Calculated properties

## Ga4Al2N3AsP2 [R3]
WC results
remark: doubtful: it includes the strain energy of another functional's geometry
enthalpy of mixing ΔH_mix from the R3 end members Ga4Al2N3P3 and Ga4Al2N3As3: 1.917 meV atom⁻¹